Simulation summary

- Al vacancy close to the Si3N4/Al0.25Ga0.75N interface for the two polar orientations of Al0.25Ga0.75N, 5.8 Å into the Al0.25Ga0.75N from interface 1, the metal face, (0001), of Al0.25Ga0.75N against Si3N4, at a site bonded to 4 N: HISS (remark: one site in one model; a metastable level in HSE06; the defect moves or rebonds away from this site; the same calculation in HSE06 missed its lab check) transition level above valence band of Al0.25Ga0.75N (+3/+2) 1.76 eV, transition level above valence band of Al0.25Ga0.75N (+2/+1) 1.37 eV, transition level above valence band of Al0.25Ga0.75N (+1/0) 0.97 eV